First-principles data

Task: estimate the DFT-PBEsol result for Hf6NbC4N3 (space group R3m).
Answer: E_form -1.35 eV per atom

Q: What does DFT-PBEsol give for B4SbP3 (space group P-43m)?
A: The VRH shear modulus G is 132.9 GPa, the Hill Young's modulus E_H is 306.9 GPa, the elastic modulus C11 is 290.9 GPa, the elastic modulus C12 is 76.81 GPa and the elastic modulus C44 is 153.6 GPa.

Q: What does DFT-PBEsol give for cubic K2TeCl6 (space group Fm-3m)?
A: The directionally averaged hole effective mass (harmonic mean) is 1.742 mₑ.

Q: What does DFT-PBEsol give for magnesium zinc oxide (Mg3ZnO4) (space group P4/mmm)?
A: The volume per atom is 9.4 Å³/atom.